DFT results

| compound | system | theory | remark | result |
|---|---|---|---|---|
| AlN (aluminum nitride) | pair made of Zr replacing Al and Ti replacing Al, charge -1, spin 1/2, about Cs symmetry, nucleus: Al with 4 N at 1.87 to 1.88 Å, 2.83 Å from the atom with the most spin, mean of 2 alike | HSE06 hybrid DFT | the ground state is unsure | ²⁷Al CQ -3.21 MHz; quadrupole asymmetry parameter 0.48; Voronoi spin population of the atom 0.044 electrons; PAW-sphere s spin population of the atom 0.001 electrons; integrated p spin density inside the atomic PAW sphere 0.002 electrons; Nd↑ − Nd↓ in the atom's PAW sphere 0.008 electrons |
| α-aluminum oxide | pair made of Ga replacing Al and C replacing Al, charge +2, spin 1/2, about C1 symmetry, nucleus: Al with 6 O at 1.83 to 1.97 Å, 1.86 Å from the atom with the most spin | DD-PBE0 on HSE06 geometries | - | ²⁷Al CQ -2.17 MHz; Voronoi spin population of the atom -0.009 electrons |